Cu2CaGeSe4 [I-42m] | SOGGA | hole conductivity effective mass (directional harmonic mean): 0.731 m_e